At the r2SCAN level, N(Ge)-O(i) in diamond-cubic germanium (at the measured lattice, charge +1, atom: Ge with 1 O at 1.76 Å, 1 N at 2.04 Å and 2 Ge at 2.51 Å, 1.8 Å from the defect) shows a Bader charge of Ge (ground state) of 0.96 e and a change in the Bader charge of Ge (from the perfect crystal) of 0.96 e.